Simulation summary

trigonal Y3N2S (space group P-3m1); r2SCAN meta-GGA; magnetic moment per atom 0.00 Bohr magnetons per atom
HgIn2Te4 (space group P-42m); G₀W₀@r2SCAN (with r2SCAN's spin-orbit coupling added); theoretical G0W0+SOC direct band gap 1.30 eV; theoretical G₀W₀+SOC gap difference Eg(direct) − Eg(fundamental) 0.00 eV
hexagonal Y3Ta3OsIr4PtSb6 (space group P-62m); r2SCAN meta-GGA; ρ 12.33 g/cm3; energy relative to competing phases 241 meV atom⁻¹; cohesive energy per atom 5.85 eV per atom; DOS(EF) 0.52 per eV per atom
monoclinic CrCoB8 (space group P2/m); r2SCAN meta-GGA; theoretical E_gap 0.00 eV
monoclinic Cd4InGaAs2S4 (space group Cm); HSE06 hybrid DFT; theoretical E_gap 1.18 eV
monoclinic PbSnS2 (space group P21/c); r2SCAN+rVV10; E_form -0.59 eV per atom
w-BN; G₀W₀@r2SCAN; theoretical G0W0+SOC direct band gap 10.81 eV; theoretical G₀W₀+SOC gap difference Eg(direct) − Eg(fundamental) 3.44 eV
cubic ScHf7Os8 (space group Pm-3m); r2SCAN meta-GGA; E_form -0.76 eV per atom